{"compound": "clean (111) surface of iridium", "system": "surface Ir atom (bonded to H and 9 Ir; 0.1 Å above the adsorbate-free surface's top heavy atom) beside the adsorbed product of the step NH3 → NH2* + H* (NH3 dissociates at a bond to H), coverage = 0.98/nm2", "method": "RPBE ΔSCF on r2SCAN+rVV10 geometries", "remark": "the product may have lower forms", "core-level Ir 4f7/2 binding energy (from the Fermi level, calibrated to one measured line) [eV]": 60.57, "core-level Ir 4f7/2 binding-energy shift (relative to the substrate's own line) [eV]": -0.24}